Task: estimate the HSE06+SOC result for Hg0.0625Mg0.9375Te/InSb on InSb(110).
Answer: band offset VBM(Hg0.0625Mg0.9375Te) − VBM(InSb) -1.352 eV, calculated bandgap of Hg0.0625Mg0.9375Te 2.652 eV and calculated bandgap of InSb 0.077 eV